Simulation summary

We ran DFT-r2SCAN on the point defect W(i) in monoclinic hafnium(IV) oxide (No. 14) (ground-state configuration in each charge state) (remark: not checked against measurements) and found that its lowest principal value of the elastic dipole (positive if it expands the crystal) (charge +2, Fermi level at the valence band top) is 9.1 eV, its middle principal value of the elastic dipole (positive if it expands the crystal) (charge +2, Fermi level at the valence band top) is 20.7 eV and its highest principal value of the elastic dipole (positive if it expands the crystal) (charge +2, Fermi level at the valence band top) is 23.3 eV.
We ran DFT-HSE06 on a F interstitial defect neighboring substitutional vanadium on the Si site in 4H-carborundum (ground-state configuration in each charge state) (remark: not checked against measurements) and found that its lowest principal value of the elastic dipole (positive if it expands the crystal) (charge -1, Fermi level at the valence band top) is 15.0 eV, its middle principal value of the elastic dipole (positive if it expands the crystal) (charge -1, Fermi level at the valence band top) is 18.2 eV and its highest principal value of the elastic dipole (positive if it expands the crystal) (charge -1, Fermi level at the valence band top) is 20.0 eV.